Task: estimate the DFT (PBEsol) result for the band of the Zr-O stretch of O bonded to Hf and Zr (mixed with the antisymmetric Zr-O stretch of O bonded to Hf and three Zr; one mode per cell) at the reacting site before the step O-H* + O-HfCl3* → (O)2HfCl2* + HCl (earlier: HfCl4 binds at O-H and loses Cl as HCl) on hydroxylated (-111)-oriented monoclinic ZrO2 surface with 4.5 × 10¹⁴ bridging OH/cm² (1.3 nm² supercell) (remark: such values missed their lab check in r2SCAN+rVV10; less sure, as it couples to atoms that were held).
Answer: harmonic wavenumber 577 cm-1

Task: estimate the G0W0@ωB97X-D3(BJ)//ωB97X-D3(BJ) result for gaseous W(C6H6)(CO)3 (name: (benzene)tricarbonyltungsten) (remark: not checked against measurements).
Answer: binding energy of occupied level 7 (counted from the highest, with levels of like energy grouped) 15.3 eV, binding energy of occupied level 8 (counted from the highest, with levels of like energy grouped) 15.8 eV, binding energy of occupied level 9 (counted from the highest, with levels of like energy grouped) 15.8 eV, binding energy of occupied level 10 (counted from the highest, with levels of like energy grouped) 16.9 eV, binding energy of occupied level 11 (counted from the highest, with levels of like energy grouped) 17.7 eV and binding energy of occupied level 12 (counted from the highest, with levels of like energy grouped) 18.1 eV

Task: estimate the RPBE//rev-vdW-DF2 result for HfBr4* → HfBr3* + Br* on Hf/N-terminated HfN(100).
Answer: activation barrier from the adsorbed reactant 0.91 eV and energy of the transition state relative to the gas-phase reactant -1.70 eV

Q: What does r2SCAN-D4/SMD//B3LYP-D4 with no outer waters and a literature proton hydration energy give for the acid dissociation [Te(C3H2O4)(OH)5]⁻ ⇌ [TeO(C3H2O4)(OH)4]²⁻ + H⁺ in aqueous solution (ligand, in any protonation state: malonate) (remark: the same calculation in ωB97M-V/SMD missed its lab check; the method's mean absolute error on like measurements is 4.0 log units)?
A: The pKa at 25 °C is 8.4.

Task: estimate the HSE06 hybrid DFT result for an N vacancy with added 2 F near the interface of pseudomorphic Al0.25Ga0.75N on GaN(0001) (1.0 Å into the Al0.25Ga0.75N from interface 1, the Ga face, (0001), of GaN against Al0.25Ga0.75N) (remark: one site in one model).
Answer: net spin moment (charge state +1) 0.00 μB

Task: estimate the RPBE + Boltzmann transport result for rock-salt CTa (remark: the same calculation in r2SCAN missed its lab check; the phonons aren't converged).
Answer: phonon-limited resistivity at 295 K 18.4 μΩ cm and phonon-limited resistivity at 373 K 23.9 μΩ cm

Q: What does RPBE on r2SCAN geometries give for an excess Na atom in non-crystalline Ir45Ta55 (atom relaxed after insertion at the largest voids, unweighted mean over sites) (remark: not checked against measurements; a learned potential made the glass)?
A: The solution energy (against bulk Na) is 2.68 eV and the solution energy at the easiest hop's saddle (against bulk Na) is 4.11 eV.

Task: estimate the r2SCAN+rVV10 on r2SCAN geometries result for an excess Y atom in non-crystalline AlN (+3 charge state, Fermi level at the middle of the gap, averaged over supercells using the most stable site in each) (remark: not checked against measurements; a learned potential made the glass).
Answer: solution energy (against bulk Y) 0.04 eV and solution energy (against a free Y atom) -4.29 eV

Task: estimate the transition-state theory on rev-vdW-DF2//r2SCAN+rVV10 result for the reaction SiHCl3(g) → SiCl3* + H* (dissociative adsorption; SiCl3 goes to the Sn atom and H to the Ge atom) at the two atoms of one dimer (bare Ge and bare Sn) on otherwise H-covered Ge(001)-2×1 (2.56 nm² cell) (remark: r2SCAN+rVV10 missed its lab check on barriers).
Answer: log10 of the rate of crossing the barrier in s⁻¹ (from the gas at 1 Torr, per free site, 300 °C) -3.1, log10 of the rate of crossing the barrier in s⁻¹ (from the gas at 1 Torr, per free site, 400 °C) -2.4, log10 of the rate of crossing the barrier in s⁻¹ (from the gas at 1 Torr, per free site, 500 °C) -1.9, log10 of the rate constant of crossing the barrier in s⁻¹ (from the adsorbed state, 300 °C) 4.8, log10 of the rate constant of crossing the barrier in s⁻¹ (from the adsorbed state, 400 °C) 5.9 and log10 of the rate constant of crossing the barrier in s⁻¹ (from the adsorbed state, 500 °C) 6.6

Q: What does r2SCAN with half a core hole give for an O atom (neighbours Ga at 1.81 Å (which has 4 O), Zn at 2.00 Å (4 O), In at 2.22 Å (6 O)) in amorphous phase of In-Ga-Zn-O with 3:1:2 cation stoichiometry (no defects, quench #5, broadening = 1 eV, energy calibrated to expt. ZnO peak) (remark: not checked against measurements; a learned potential made the glass)?
A: The peak cross-section of the O K-edge absorption (1st of 3 peaks) is 0.93 Mb, the peak cross-section of the O K-edge absorption (2nd of 3 peaks) is 1.00 Mb and the peak cross-section of the O K-edge absorption (3rd of 3 peaks) is 0.60 Mb.

Task: estimate the r2SCAN ΔSCF on r2SCAN+rVV10 geometries result for a Si atom (in H5Si2; bonded to 3 H and Si) of reacted Si2H6 (split into H5Si2 (on O) and H (on Ga)) on clean β-Ga2O3(010) surface (adsorbed at a surface density of 0.73 × 10¹⁴ per cm²) (remark: not checked against measurements; the surface is metastable, as it has a lower form; other products may be lower).
Answer: core-level Si 2p3/2 binding-energy shift (relative to Si bonded to 3 H and Si in gaseous Si2H6) 0.25 eV, initial-state part of the Si 2p3/2 shift (relative to Si bonded to 3 H and Si in gaseous Si2H6) 1.67 eV and final-state (screening) part of the Si 2p3/2 shift (relative to Si bonded to 3 H and Si in gaseous Si2H6) -1.42 eV

Task: estimate the r2SCAN+rVV10 result for the reaction Al-N + H2 → Al-H + H-N of one molecule with one Al-N bond in Al3O3N in the amorphous state (search over bonds of this kind, lowest result) (remark: barely checked against measurements; a learned potential made the glass; probably about 0.2 eV too low, to judge by coupled cluster on molecules; the search is unsure in glasses with a metal).
Answer: transition-state energy (relative to the free gas and the empty glass) 1.23 eV